Calculations on a Zn atom (neighbours O at 1.99, 1.99 and 2.03 Å; H at 1.76 Å; nearest metal Ga at 2.89 Å; 1.76 Å from the defect) at an O vacancy holding one H (charge +1; as H on metal; the missing O was bonded to 3 In and 1 Zn; nearest metals In at 1.8 Å, In at 2.5 Å, In at 2.8 Å, In at 2.9 Å and Zn at 3.0 Å) in low-density amorphous structure of InGaZnO₄ at 5.53 grams per cubic centimetre with HSE06 on r2SCAN geometries (remark: such values missed their lab check; a learned potential made the glass) yield a ⁶⁷Zn quadrupolar coupling constant C_Q of 27.1 MHz and a η (EFG) of 0.53.